First-principles data

| Formula | Symmetry | System | Functional | Remark | Result |
|---|---|---|---|---|---|
| tetragonal BaO2 | I4/mmm | Lu substituting for Ba, 1 in 8 | PBEsol | - | net spin moment of the cell 0.999 μB; largest spin moment on one atom 0.430 μB |
| (001)-oriented MoTa$_2$ surface | #69 | film thickness 20.4 Å | PW91 | - | density of states within about 0.2 eV of the Fermi level 0.970 states/eV per atom |
| CrMoC$_2$ | #194 | molybdenum-site vanadium, sublattice concentration 1/8 | LDA | doubtful: it includes the strain energy of another functional's geometry | substitution energy -0.40 eV |
| Ga2AlPAs2 | P3m1 | (11-20) surface, 4.0 Å film | PBE | - | electron affinity 3.65 eV |